First-principles data

PtAl2 intermetallic (Fm-3m), V_Al–Ar complex
functional: PBEsol on rescaled r2SCAN geometries
remark: not checked against measurements; the lowest interstitial has a host atom off its site, which may take a high barrier to reach; in the undisturbed crystal it would dissolve less, bind to vacancies much more strongly and perhaps move faster
log10 of the vacancies per host atom needed to trap half of the Ar (100 °C): -16.3
log10 of the vacancies per host atom needed to trap half of the Ar (400 °C): -8.7
log10 of the vacancies per host atom needed to trap half of the Ar (800 °C): -5.2

TiSi2 (titanium silicide) (Fddd), V_Ti–Ar complex
functional: r2SCAN+rVV10 on rescaled r2SCAN geometries
remark: not checked against measurements; the small cell strains the interstitial, raising its energy
log10 of the vacancies per host atom needed to trap half of the Ar (100 °C): -42.2
log10 of the vacancies per host atom needed to trap half of the Ar (400 °C): -23.7
log10 of the vacancies per host atom needed to trap half of the Ar (800 °C): -15.2